Simulation summary

DFT-r2SCAN predicts that Cl segregant at the N-terminated Mo(110)/TiN(111) coincidence interface (preferred site, area per solute 0.98 nm², surface cell ratio 14:13, relative rotation 0.8°, residual TiN strain 0.2% / -2.7%) (remark: an idealized interface, with no sites tried inside the TiN) has a closest Cl-Mo separation at the solute atom of 2.36 angstrom, a closest Cl-N separation at the solute atom of 2.62 angstrom, a Bader charge of the Cl solute of -0.73 e and a Voronoi cell volume of the Cl solute of 14.8 Å3.
DFT-r2SCAN predicts that Cl at the Σ17 (530)[001] symmetric tilt grain boundary in bcc Mo (most stable site, one solute atom per 0.87 nm²) has a closest Cl-Mo separation at the solute atom of 2.40 angstrom, a Bader charge of the Cl solute of -0.84 e and a Voronoi cell volume of the Cl solute of 16.4 Å3.